Computed values

diamond cubic Si (Fd-3m), interstitial H, charge 0, spin 1/2, about D3d symmetry, nucleus: Si with 4 Si at 2.34 to 2.36 Å, 3.55 Å from the atom with the most spin, mean of 6 alike | DD-PBE0 on HSE06 geometries (remark: this charge is never the stable one; probably depends on the cell's size; rough, as it's sensitive to the k-mesh; the isotropic part lacks core polarization) | isotropic hyperfine constant a(²⁹Si) -9.42 MHz | anisotropic ²⁹Si hyperfine constant b (A∥ = a + 2b) 0.46 MHz